Relaxed structures from a DFT study of Fe on Zn's site at the Se core of the 30° Shockley partial in ZnSe (F-43m)

They can include metastable forms and reference structures, such as a clean host or a free molecule. Learned potentials proposed many of the starting structures, and made any amorphous part.

The defect in the dipole's cell (FeSe288Zn287, net moment 4 μB), relaxed in r2SCAN:
576
Lattice="21.4935 -19.6491 0.9503 20.2659 19.6491 -1.1305 0 0 16.0278" pbc="T T T"
Se 11.005 9.364 -0.543
Zn 27.237 10.257 -0.514
Se 27.233 12.681 -0.471
Se 15.682 6.099 -0.385
Zn 24.953 6.974 -0.408
Se 17.985 9.377 -0.378
Se 24.936 9.411 -0.424
Zn 13.328 10.169 -0.441
Zn 20.298 10.203 -0.373
Se 13.356 12.648 -0.436
Zn 15.686 13.453 -0.362
Zn 22.63 13.495 -0.379
Zn 22.719 3.684 -0.267
Se 22.662 6.13 -0.348
Zn 17.993 6.917 -0.347
Se 20.313 12.657 -0.35
Se 22.665 15.942 -0.31
Zn 18.076 16.752 -0.265
Se 25.25 -0.425 -0.068
Zn 20.609 0.404 -0.084
Zn 27.492 0.464 -0.09
Zn 13.651 0.344 -0.019
Se 23.122 -3.684 0.096
Zn 18.449 -2.87 0.09
Zn 25.428 -2.884 0.123
Se 27.866 -6.949 0.248
Se 16.166 -3.698 0.155
Se 30.206 -3.632 0.233
Se 13.923 -6.979 0.343
Zn 30.188 -6.137 0.324
Fe 11.569 -2.851 0.376
Zn 9.285 -6.151 0.556
Zn 32.557 -2.921 0.575
Se 9.284 -3.743 0.653
Se 37.232 -3.729 0.663
Zn 4.725 -2.861 0.764
Se 39.688 -0.434 0.811
Se 4.794 -0.412 0.87
Se 32.769 -0.423 0.857
Zn 37.412 0.408 0.86
Zn 9.525 0.256 1.007
Zn 2.534 0.426 0.957
Se 37.58 2.856 1.062
Zn 5.117 3.672 1.19
Zn 33.082 3.793 1.207
Se 9.828 2.755 1.326
Se 33.065 6.206 1.277
Zn 30.744 0.667 1.41
Zn 7.52 6.886 1.382
Se 30.753 3.032 1.456
Se 12.166 6.041 1.525
Zn 28.41 7.03 1.464
Se 28.406 9.451 1.478
Zn 26.086 13.511 1.546
Zn 12.176 3.532 1.569
Se 26.13 6.158 1.592
Zn 14.479 6.876 1.607
Se 14.493 9.355 1.57
Se 21.465 9.391 1.629
Zn 16.812 10.176 1.623
Zn 23.771 10.228 1.587
Se 16.839 12.642 1.642
Se 23.773 12.668 1.616
Se 16.948 2.842 1.715
Se 23.898 2.856 1.745
Zn 19.242 3.662 1.742
Zn 26.158 3.725 1.664
Se 19.182 6.117 1.662
Zn 21.484 6.943 1.654
Zn 19.163 13.47 1.659
Se 19.212 15.928 1.73
Zn 21.541 16.772 1.708
Se 21.789 -0.422 1.936
Se 28.71 -0.411 1.939
Zn 17.144 0.391 1.917
Zn 24.065 0.413 1.918
Se 14.884 -0.439 1.979
Se 24.246 -16.77 2.105
Zn 19.639 -15.949 2.136
Se 19.634 -3.686 2.102
Se 26.641 -3.677 2.147
Zn 14.974 -2.878 2.149
Zn 21.929 -2.873 2.086
Se 19.701 -13.498 2.21
Se 26.658 -13.507 2.217
Zn 22.025 -12.675 2.188
Se 22.042 -10.218 2.211
Zn 24.363 -9.41 2.224
Se 17.387 -6.953 2.237
Se 24.356 -6.946 2.191
Zn 26.675 -6.152 2.235
Zn 19.69 -6.134 2.183
Zn 28.963 -2.899 2.192
Zn 15.124 -12.647 2.298
Se 29.019 -10.27 2.308
Se 15.106 -10.219 2.337
Zn 17.415 -9.393 2.254
Se 31.354 -6.962 2.346
Se 12.72 -3.765 2.344
Zn 31.338 -9.455 2.395
Zn 12.762 -6.173 2.362
Zn 10.458 -9.39 2.492
Se 10.445 -6.972 2.544
Zn 33.69 -6.191 2.513
Se 33.735 -3.707 2.581
Zn 8.134 -2.825 2.638
Zn 36.09 -2.911 2.67
Se 5.828 -3.711 2.753
Se 36.234 -0.443 2.849
Zn 40.859 0.413 2.824
Se 8.251 -0.457 2.904
Zn 6.039 0.369 2.857
Zn 33.992 0.458 2.883
Se 1.378 -0.418 2.954
Zn 36.476 3.71 3.078
Se 6.267 2.841 3.186
Se 34.15 2.883 3.188
Zn 8.673 3.491 3.347
Zn 31.91 7.025 3.299
Se 8.673 6.025 3.388
Zn 29.553 3.827 3.476
Se 29.59 6.233 3.455
Zn 10.988 6.867 3.506
Se 11.004 9.361 3.462
Zn 27.24 10.263 3.493
Se 27.239 12.689 3.535
Se 13.431 2.791 3.62
Se 15.686 6.098 3.621
Zn 24.954 6.976 3.599
Se 17.987 9.378 3.629
Se 24.939 9.414 3.583
Zn 13.327 10.168 3.564
Zn 20.301 10.205 3.634
Se 13.355 12.648 3.571
Zn 15.686 13.453 3.645
Zn 22.633 13.498 3.628
Se 27.334 2.888 3.673
Zn 15.723 3.63 3.694
Zn 22.72 3.686 3.74
Se 22.664 6.131 3.659
Zn 17.996 6.917 3.658
Se 20.316 12.659 3.658
Se 22.669 15.946 3.701
Zn 18.078 16.753 3.741
Se 20.437 2.852 3.76
Se 11.446 -0.529 3.851
Se 18.33 -0.422 3.939
Se 25.25 -0.425 3.939
Zn 20.607 0.404 3.924
Zn 27.492 0.464 3.916
Zn 13.653 0.314 3.977
Se 20.767 -16.782 4.13
Zn 23.103 -15.951 4.111
Se 23.123 -3.684 4.103
Zn 18.447 -2.869 4.096
Zn 25.429 -2.883 4.129
Se 23.171 -13.492 4.187
Zn 18.565 -12.669 4.222
Zn 25.505 -12.686 4.213
Se 25.528 -10.217 4.231
Zn 20.883 -9.403 4.215
Se 20.865 -6.95 4.189
Zn 16.216 -6.131 4.243
Zn 23.175 -6.143 4.186
Se 16.161 -3.694 4.162
Se 30.206 -3.631 4.239
Se 16.247 -13.499 4.288
Se 18.569 -10.222 4.251
Zn 27.86 -9.428 4.292
Se 27.865 -6.945 4.251
Zn 30.188 -6.137 4.329
Zn 13.947 -9.406 4.355
Se 13.925 -6.982 4.36
Zn 11.571 -2.856 4.357
Se 11.627 -10.204 4.479
Zn 9.289 -6.125 4.565
Se 9.269 -3.715 4.634
Zn 32.557 -2.921 4.582
Se 37.233 -3.728 4.67
Zn 4.728 -2.851 4.772
Se 39.69 -0.434 4.817
Se 4.825 -0.401 4.877
Se 32.768 -0.423 4.864
Zn 37.414 0.408 4.866
Zn 2.556 0.424 4.963
Se 37.581 2.856 5.069
Zn 5.112 3.681 5.171
Zn 33.082 3.793 5.214
Se 33.066 6.206 5.284
Zn 30.744 0.668 5.417
Se 9.897 2.762 5.412
Zn 7.513 6.907 5.353
Se 30.753 3.032 5.463
Se 12.183 6.083 5.532
Zn 28.411 7.034 5.471
Se 28.409 9.456 5.485
Zn 26.096 13.522 5.549
Zn 12.207 3.598 5.573
Se 26.132 6.16 5.599
Zn 14.5 6.896 5.611
Se 14.5 9.37 5.577
Se 21.469 9.397 5.636
Zn 16.82 10.184 5.629
Zn 23.776 10.235 5.593
Se 16.843 12.649 5.648
Se 23.783 12.678 5.623
Zn 10.268 0.271 5.746
Se 16.95 2.847 5.723
Zn 19.245 3.666 5.749
Zn 26.159 3.727 5.671
Se 19.185 6.121 5.67
Zn 21.487 6.947 5.661
Zn 19.166 13.474 5.666
Se 19.214 15.931 5.737
Zn 21.542 16.776 5.716
Se 23.899 2.857 5.752
Se 21.79 -0.421 5.942
Se 28.71 -0.41 5.945
Zn 17.15 0.397 5.928
Zn 24.065 0.414 5.925
Se 14.886 -0.433 5.993
Se 24.247 -16.768 6.109
Zn 19.64 -15.949 6.141
Se 19.635 -3.686 6.106
Zn 21.931 -2.872 6.092
Se 19.702 -13.499 6.217
Se 26.656 -13.499 6.215
Zn 22.026 -12.675 6.194
Se 22.043 -10.218 6.218
Zn 24.364 -9.409 6.229
Se 17.39 -6.953 6.242
Se 24.357 -6.945 6.198
Zn 26.676 -6.152 6.241
Zn 19.692 -6.134 6.19
Se 26.642 -3.676 6.153
Zn 14.987 -2.873 6.166
Zn 28.963 -2.899 6.199
Zn 15.125 -12.65 6.305
Se 29.017 -10.255 6.304
Se 15.109 -10.222 6.346
Zn 17.418 -9.394 6.26
Se 12.721 -3.735 6.335
Zn 31.341 -9.452 6.4
Se 31.355 -6.959 6.352
Zn 12.758 -6.153 6.367
Zn 10.461 -9.384 6.498
Se 10.447 -6.963 6.548
Zn 33.691 -6.189 6.519
Se 33.736 -3.706 6.587
Zn 36.091 -2.911 6.677
Zn 8.17 -2.849 6.669
Se 5.848 -3.692 6.759
Zn 40.861 0.414 6.828
Se 8.222 -0.427 6.933
Se 36.234 -0.442 6.855
Zn 5.989 0.449 6.876
Zn 33.992 0.458 6.89
Se 1.382 -0.414 6.957
Zn 36.477 3.711 7.085
Se 6.271 2.891 7.184
Se 34.15 2.884 7.195
Zn 8.668 3.627 7.332
Zn 31.911 7.027 7.305
Se 8.663 6.108 7.38
Zn 29.554 3.828 7.482
Se 29.591 6.235 7.461
Zn 11 6.884 7.519
Se 11.008 9.375 7.471
Zn 27.242 10.268 7.5
Se 27.243 12.697 7.541
Se 13.445 2.827 7.629
Se 15.691 6.11 7.631
Zn 24.956 6.98 7.606
Se 17.99 9.383 7.637
Se 24.941 9.418 7.59
Zn 13.332 10.175 7.573
Zn 20.304 10.209 7.641
Se 13.358 12.653 7.578
Zn 22.637 13.502 7.635
Se 27.335 2.889 7.68
Zn 15.748 3.646 7.71
Zn 22.722 3.688 7.747
Se 22.665 6.134 7.667
Zn 18.002 6.924 7.668
Se 20.319 12.663 7.665
Zn 15.689 13.456 7.652
Se 22.675 15.951 7.707
Zn 18.078 16.754 7.749
Se 20.438 2.854 7.767
Se 11.466 -0.467 7.914
Se 18.334 -0.421 7.946
Se 25.25 -0.424 7.946
Zn 20.611 0.406 7.931
Zn 27.493 0.465 7.923
Zn 13.708 0.387 7.99
Se 20.768 -16.781 8.136
Zn 23.103 -15.949 8.115
Se 23.124 -3.684 8.109
Zn 18.455 -2.868 8.102
Zn 25.43 -2.883 8.136
Se 23.172 -13.491 8.193
Zn 18.566 -12.668 8.229
Zn 25.506 -12.684 8.216
Se 25.529 -10.216 8.237
Zn 20.884 -9.402 8.222
Se 20.866 -6.95 8.196
Zn 16.22 -6.133 8.248
Zn 23.176 -6.142 8.194
Se 16.171 -3.695 8.168
Se 30.206 -3.63 8.246
Se 16.248 -13.499 8.297
Se 18.57 -10.222 8.258
Zn 27.86 -9.427 8.297
Se 27.866 -6.944 8.257
Zn 30.189 -6.135 8.336
Zn 11.561 -2.862 8.338
Zn 13.948 -9.401 8.358
Se 13.927 -6.976 8.357
Se 11.628 -10.201 8.484
Zn 9.297 -6.135 8.574
Zn 32.557 -2.92 8.589
Se 9.277 -3.714 8.659
Se 37.234 -3.726 8.677
Zn 4.734 -2.846 8.778
Se 39.691 -0.433 8.821
Se 4.821 -0.392 8.885
Se 32.768 -0.422 8.871
Zn 37.414 0.409 8.872
Zn 2.547 0.428 8.971
Zn 9.458 0.321 9.059
Se 37.581 2.856 9.076
Zn 5.105 3.689 9.185
Zn 33.083 3.794 9.22
Se 33.067 6.208 9.29
Zn 30.744 0.669 9.423
Se 9.81 2.793 9.358
Zn 7.504 6.925 9.374
Se 30.754 3.033 9.469
Se 12.165 6.048 9.541
Zn 28.412 7.035 9.478
Se 28.41 9.457 9.491
Zn 12.177 3.542 9.589
Se 26.132 6.161 9.606
Zn 14.481 6.88 9.621
Se 14.494 9.359 9.584
Se 21.47 9.397 9.643
Zn 16.814 10.178 9.637
Zn 23.777 10.235 9.6
Se 23.782 12.678 9.63
Zn 26.096 13.522 9.559
Se 16.954 2.846 9.735
Zn 26.16 3.727 9.678
Se 19.186 6.121 9.678
Zn 21.488 6.948 9.669
Se 16.841 12.644 9.655
Zn 19.165 13.472 9.673
Se 19.214 15.93 9.744
Zn 21.543 16.775 9.723
Se 23.9 2.858 9.759
Zn 19.248 3.666 9.759
Se 21.791 -0.421 9.949
Zn 17.145 0.393 9.932
Zn 24.067 0.414 9.932
Se 14.879 -0.427 10.001
Se 28.71 -0.41 9.952
Se 24.243 -16.766 10.115
Zn 19.641 -15.949 10.148
Se 19.637 -3.686 10.114
Zn 21.933 -2.872 10.1
Se 19.703 -13.498 10.224
Se 26.653 -13.493 10.225
Zn 22.027 -12.674 10.2
Se 22.044 -10.217 10.225
Zn 24.365 -9.409 10.237
Se 17.39 -6.953 10.25
Se 24.358 -6.945 10.205
Zn 26.676 -6.152 10.248
Zn 19.693 -6.134 10.197
Se 26.642 -3.676 10.161
Zn 14.981 -2.871 10.161
Zn 28.963 -2.898 10.206
Zn 15.125 -12.645 10.312
Se 29.015 -10.242 10.316
Zn 17.418 -9.393 10.267
Se 12.717 -3.728 10.324
Se 15.108 -10.216 10.351
Zn 31.341 -9.447 10.409
Se 31.355 -6.955 10.36
Zn 12.763 -6.141 10.362
Zn 10.462 -9.385 10.504
Zn 33.692 -6.187 10.527
Se 10.453 -6.964 10.555
Se 33.736 -3.704 10.595
Zn 36.09 -2.909 10.683
Zn 8.168 -2.846 10.7
Se 5.847 -3.693 10.766
Zn 40.857 0.415 10.835
Se 36.234 -0.441 10.861
Zn 5.97 0.42 10.913
Zn 33.992 0.459 10.896
Se 1.378 -0.414 10.962
Se 8.207 -0.428 10.973
Zn 36.477 3.711 11.091
Se 6.245 2.875 11.195
Se 34.15 2.884 11.202
Zn 8.631 3.605 11.34
Zn 31.912 7.027 11.312
Se 8.656 6.095 11.387
Zn 29.554 3.828 11.489
Se 29.591 6.235 11.467
Zn 10.994 6.877 11.524
Se 11.006 9.369 11.477
Zn 27.241 10.264 11.508
Se 27.24 12.691 11.548
Se 13.428 2.796 11.633
Se 15.683 6.099 11.636
Zn 24.956 6.978 11.613
Se 17.986 9.378 11.643
Se 24.939 9.416 11.597
Zn 13.329 10.171 11.579
Zn 20.3 10.205 11.648
Se 13.356 12.65 11.585
Zn 22.633 13.497 11.643
Se 27.335 2.889 11.687
Zn 15.725 3.633 11.713
Se 22.665 6.132 11.674
Zn 17.994 6.918 11.673
Se 20.316 12.659 11.671
Zn 15.687 13.454 11.659
Se 22.671 15.946 11.715
Se 11.475 -0.555 11.819
Se 20.439 2.853 11.775
Zn 22.722 3.687 11.754
Zn 18.076 16.754 11.754
Zn 20.609 0.405 11.937
Zn 27.493 0.465 11.93
Se 18.332 -0.421 11.951
Se 25.251 -0.425 11.953
Zn 13.653 0.338 12.022
Se 20.766 -16.781 12.144
Zn 23.101 -15.948 12.124
Se 23.124 -3.685 12.117
Zn 18.451 -2.868 12.107
Zn 25.43 -2.884 12.144
Se 23.171 -13.49 12.201
Zn 18.567 -12.668 12.236
Zn 25.504 -12.683 12.229
Se 25.528 -10.215 12.246
Zn 20.885 -9.403 12.23
Se 20.866 -6.95 12.203
Zn 23.176 -6.143 12.201
Se 16.167 -3.691 12.168
Se 16.248 -13.498 12.302
Se 18.57 -10.222 12.265
Zn 27.858 -9.422 12.311
Se 27.865 -6.941 12.267
Zn 16.216 -6.128 12.254
Zn 30.189 -6.134 12.345
Se 30.206 -3.629 12.254
Zn 13.946 -9.392 12.364
Se 13.921 -6.966 12.362
Zn 11.591 -2.86 12.389
Se 11.629 -10.202 12.49
Zn 9.294 -6.142 12.582
Zn 32.557 -2.919 12.596
Se 9.291 -3.729 12.666
Se 37.232 -3.728 12.683
Zn 4.731 -2.857 12.792
Se 39.688 -0.433 12.827
Se 4.795 -0.404 12.906
Se 32.769 -0.422 12.878
Zn 37.412 0.41 12.879
Zn 2.529 0.428 12.983
Zn 9.645 0.314 13.076
Se 37.581 2.857 13.083
Zn 5.098 3.684 13.203
Zn 33.082 3.794 13.227
Se 33.066 6.207 13.297
Zn 30.744 0.668 13.431
Se 9.822 2.798 13.353
Zn 7.505 6.916 13.386
Se 30.753 3.032 13.476
Se 12.166 6.053 13.545
Zn 28.412 7.032 13.485
Se 28.409 9.453 13.498
Zn 12.179 3.551 13.587
Se 26.132 6.159 13.612
Zn 14.482 6.88 13.627
Se 14.493 9.358 13.591
Se 21.467 9.394 13.65
Zn 16.813 10.177 13.643
Zn 23.774 10.232 13.607
Se 23.78 12.675 13.637
Zn 26.095 13.518 13.567
Se 16.948 2.844 13.737
Zn 26.159 3.725 13.685
Se 19.182 6.119 13.684
Zn 21.484 6.945 13.675
Se 16.839 12.643 13.662
Zn 19.162 13.47 13.679
Se 19.209 15.928 13.75
Zn 21.536 16.772 13.729
Se 23.899 2.856 13.766
Zn 19.242 3.664 13.763
Zn 17.146 0.393 13.941
Zn 24.065 0.413 13.938
Se 14.888 -0.436 14.012
Se 21.79 -0.422 13.955
Se 28.71 -0.411 13.96
Se 24.237 -16.767 14.126
Se 19.633 -3.686 14.121
Zn 21.929 -2.873 14.106
Zn 19.64 -15.948 14.156
Se 19.702 -13.498 14.232
Se 26.652 -13.498 14.235
Zn 22.027 -12.675 14.21
Se 22.044 -10.218 14.233
Zn 24.365 -9.411 14.247
Se 24.357 -6.946 14.214
Zn 19.69 -6.134 14.203
Se 26.642 -3.677 14.169
Zn 14.983 -2.878 14.17
Zn 28.963 -2.899 14.214
Zn 15.124 -12.646 14.317
Se 29.015 -10.249 14.324
Zn 17.416 -9.392 14.273
Se 17.387 -6.952 14.255
Zn 26.676 -6.153 14.259
Se 15.106 -10.217 14.354
Zn 31.341 -9.452 14.417
Se 31.355 -6.959 14.367
Zn 12.76 -6.141 14.379
Se 12.727 -3.729 14.362
Zn 10.463 -9.389 14.511
Zn 33.691 -6.19 14.534
Se 10.453 -6.97 14.562
Se 33.736 -3.706 14.602
Zn 8.185 -2.858 14.698
Zn 36.09 -2.911 14.691
Se 5.855 -3.698 14.774
Zn 40.849 0.415 14.844
Se 8.22 -0.433 14.895
Se 36.234 -0.442 14.87
Zn 5.979 0.413 14.913
Zn 33.992 0.458 14.904
Se 1.366 -0.418 14.973
Zn 36.476 3.712 15.098
Se 6.254 2.867 15.202
Se 34.15 2.884 15.209
Zn 31.91 7.025 15.32
Zn 8.646 3.592 15.351
Se 8.66 6.084 15.396
Zn 29.554 3.827 15.496
Se 29.59 6.233 15.475
Zn 10.995 6.871 15.533
Se 13.429 2.8 15.635
Se 27.334 2.888 15.694
Zn 15.726 3.632 15.718
Se 11.464 -0.542 15.841
Se 20.436 2.851 15.78
Se 18.334 -0.423 15.959
Zn 23.101 -15.95 16.138
Se 20.765 -16.781 16.152
Se 23.172 -13.491 16.21
Zn 18.565 -12.667 16.243
Zn 25.508 -12.688 16.242
Zn 20.882 -9.402 16.237
Se 20.863 -6.95 16.21
Zn 23.173 -6.143 16.208
Se 16.246 -13.497 16.309
Se 18.568 -10.221 16.272
Se 25.529 -10.22 16.255
Zn 27.862 -9.435 16.324
Zn 16.216 -6.133 16.263
Zn 13.946 -9.402 16.37
Se 11.627 -10.204 16.499
